Simulation summary

1. Nb2Ti6Si7Ge in Pmmm, No. 47, +0.75% [100]/[010] shear strain: r²SCAN nearest-neighbor distance averaged over all atoms 2.596 Å, shortest Ti–neighbor distance in the first coordination shell 2.550 Å, longest Ti–X distance (X = first-shell neighbor) 2.940 Å
2. Cu2InAlO4 in C2/m, No. 12, +4.5% [001]/[010] shear strain: GGA-PBEsol nearest-neighbor distance averaged over all atoms 1.882 Å, shortest Cu–neighbor distance in the first coordination shell 1.837 Å, longest Cu–X distance (X = first-shell neighbor) 1.843 Å